First-principles data

Task: estimate the r2SCAN result for the (100) surface of cubic iron silicide Fe5Si3 (space group Im-3m) (terminated by a half-occupied layer of Fe over FeSi3).
Answer: outer atoms move out from slab middle (Fe) 0.07 Å